{"formula": "hafnium vanadium tin selenide Hf2VSnSe8", "sg": "No. 10", "case": "ultrathin sheet, 2 layers", "xc": "r²SCAN+D3(BJ)", "remark": "not the ground state", "CBM depth below vacuum [eV]": 5.80}
{"formula": "vanadium tin platinum selenide VSn2Pt2Se10", "sg": "No. 164", "case": "neutral interstitial vanadium, 45-atom cell", "xc": "rVV10", "density of states N(E) averaged over approximately E_F ± 0.4 eV [states/eV per atom]": 0.414, "spin polarisation near the Fermi level [%]": 47.37, "M_tot per cell [μ_B]": 6.897, "largest single-site spin moment (m_max) [μ_B]": 1.876}